At the DFT-HSE06 level, nitrogen incorporated on the sulfur sublattice (N_{S}) (next to 4 Zn) in Cd1 S3 Se1 Zn3 (Amm2) (1 of 12 replaced) shows a calculated widest band gap in the vicinity of the Fermi level of 1.993 eV and a calculated HOMO-LUMO gap of 0.000 eV. At the DFT-PBEsol level, In5As2Sb3 (C2/m) (remark: without LO-TO splitting) shows a maximum zone-center phonon frequency (no LO-TO splitting) of 144 cm⁻¹. According to r2SCAN+SOC, arsenic incorporated on the sulfur sublattice (As_{S}) in a sheet of niobium disulphide (1 of 24 replaced) (remark: doubtful: it includes the strain energy of another functional's geometry) has a substitution energy E_sub of 1.33 eV. At the PET-OMAD-S (machine-learned potential) level, the (110) face of Au1 Cu1 Hf1 In1 (F-43m) (slab thickness = 9.2 Å) shows a surface formation energy of 1.22 J/m^2. At the DFT (LDA) level, a sheet of Hf1 Se4 Te1 (P2/m) (1 monolayer) (remark: doubtful) shows an electron effective mass of 0.15 m_e. At the HSEsol level, a neutral native chromium interstitial (Cr_{i}) in C1 Cr1 Mo1 (P3m1) (27 atoms per supercell) shows a mean density of states in a window of roughly ±0.4 eV centred on EF of 0.520 states/eV per atom. According to r2SCAN+rVV10, the (10-10) face of Al3 Ca3 Ni1 Si2 (P-62m) (slab thickness = 11.8 Å) has a surface formation energy of 1.27 J/m^2. According to DFT (LDA), a (101) film of FeAu4 (about 8 Å thick ({551} on the underlying cubic axes), with Hg for the outermost Au) has a net spin moment of 0.60 μ_B/atom. According to rVV10, a sheet of Re1 Se1 Te1 (P-1) (1 monolayer) (remark: doubtful) has an electron effective mass of 2.60 m_e. At the DFT-PBEsol level, the (10-10) face of Co1 Ge1 Ti1 (P63mc) (slab thickness = 10.3 Å) shows a mean density of states in a window of roughly ±0.2 eV centred on EF of 1.094 states/eV per atom. At the PET-MAD-S 1.6 (machine-learned potential) level, a neutral Pb interstitial in Pb4Se3Te (Cmmm) (32-atom cell, from the pure elements) shows a formation energy E_f of 2.27 eV. According to DFT-HSE06, the (010) surface of Sr2AlGeP (P21/m) (16.9 Å film) has an E_vac − E_VBM of 3.65 eV. According to DFT-HSE06, the (010) face of Cs1 Sb1 Sn1 (C2/m) (slab thickness = 8.9 Å) has a calculated band gap of 0.75 eV. At the DFT-r2SCAN level, the (110) face of zinc(II) oxide (I4cm) (slab thickness = 4.5 Å) shows a calculated band gap of 1.66 eV. Experimentally, bulk ZnO (P63mc) has a band gap of 3.44 eV. At the DFT (LDA) level, platinum incorporated on the iridium sublattice (Pt_{Ir}) (site 1 of 2) in Al2 Cu1 Ir2 Mn1 Zr2 (P-4m2) (1 of 8 replaced) shows a mean density of states in a window of roughly ±0.4 eV centred on EF of 0.508 states/eV per atom. According to rVV10, a sheet of F2 O6 P2 Ti1 (P-3) (2 layers thick) has an E_vac − E_VBM of 8.57 eV. According to DFT-r2SCAN, Cl substituting for O (4-fold site) in BaNb4O6 (Cmmm) (1 in 18) has a mean density of states in a window of roughly ±0.4 eV centred on EF of 0.276 states/eV per atom. According to DFT-PBEsol, tin incorporated on the silicon sublattice (Sn_{Si}) (site 1 of 3) in Fe4 Si3 Ti1 (P4/mmm) (1 of 12 replaced) has a substitution energy E_sub of 2.95 eV. At the DFT-r2SCAN level, the neutral hafnium vacancy (V_{Hf}) in Hf1 Mg2 O4 (Fd-3m) (28-atom supercell, referenced to the pure elements) shows a formation energy E_f of 15.30 eV. At the HSE12s level, the (110) face of N4 Ti3 V2 (C2/m) (slab thickness = 11.1 Å) (remark: doubtful: it includes the strain energy of another functional's geometry) shows a surface formation energy of 3.14 J/m^2. According to PBEsol+D3, a neutral lithium-on-cadmium antisite (Li_{Cd}) in hexagonal lithium cadmium borate (36-atom supercell, referenced to the pure elements) (remark: doubtful: it includes the strain energy of another functional's geometry) has a formation energy E_f of 0.04 eV. At the DFT-PBEsol level, Ge3 La1 Pt1 (P2/m) (remark: doubtful) shows a mean density of states in a window of roughly ±0.2 eV centred on EF of 0.332 states/eV per atom. According to DFT-r2SCAN, Hf3 Pd2 Zr1 (P4mm) has a lattice parameter a of 3.275 angstrom and a c of 10.84 angstrom. According to vdW-DF3-opt1, Ag3 Pt1 (I4/mmm) has a mean density of states in a window of roughly ±0.2 eV centred on EF of 0.295 states/eV per atom and a mean Fermi speed of 9.197 10⁵ m/s.